First-principles data

In$_{2}$Al$_{3}$As$_{3}$Sb$_{2}$ (Imm2) | DFT-PBEsol | effective mass of electrons 0.05 m0